formula; system; functional; remark; energy change of the surface reaction, each species adsorbed on its own [eV]
reaction Ru(CH2CHCH2)(CH2CCH2)(cod)* → Ru(CH2CHCH2)(cod)* + CH2CCH2* on Ru(0001); cod: 1,5-cyclooctadiene; rev-vdW-DF2; "this method puts whole depositions too far uphill; a bond is so stretched that an adsorbate may be little more than its pieces"; -0.38
CH3NCH* + O* → CH3NC* + OH* on Mo(111); -; optB88-vdW//rev-vdW-DF2; not checked against measurements; 0.22